copper gallium germanide (Cu6GaGe) (P-6m2, #187)
functional: SevenNet-0 (machine-learned potential)
C44: 12.47 GPa
ν (Hill average): 0.428
aggregate compressional wave velocity V_P: 3.982 km s⁻¹
transverse acoustic velocity v_T in polycrystalline form: 1.411 km s⁻¹
Debye temperature from elastic constants: 204.7 K

cadmium mercury zinc selenide (Cd2HgZnSe4) (P-4m2, #115)
functional: PET-MAD-S 1.6 (machine-learned potential)
C44: 25.81 GPa
ν (Hill average): 0.339
aggregate compressional wave velocity V_P: 3.499 km s⁻¹
transverse acoustic velocity v_T in polycrystalline form: 1.728 km s⁻¹
Debye temperature from elastic constants: 191.5 K

Sc2ZrAg3 intermetallic (P4/mmm, #123)
functional: MACE-MPA-0 (machine-learned potential)
C44: 43.26 GPa
ν (Hill average): 0.347

Mg2NiAu intermetallic (Fm-3m, #225)
functional: DFT (r2SCAN)
C44: 69.26 GPa
ν (Hill average): 0.359